DFT results

[hybrid DFT (HSE06)] GeO₂ [P6̄m2]: formation energy = -1.2 eV per atom [observed: GeO2 (phase not stated): formation enthalpy -580 kJ/mol (298 K)]
[DFT (r2SCAN)] Zn₂Mo₃O₈ [P3m1]: formation energy = -1.9 eV per atom
[DFT (r2SCAN)] BaFeNiSb₂ [I4̄m2]: density = 6.77 g/cm³, energy above competing phases = 130 meV/atom, cohesive energy = 3.76 eV/atom, states at Fermi level = 0.44 per eV per atom
[DFT (r2SCAN)] V3MoO8 [Cmmm]: volume = 10 Å³ per atom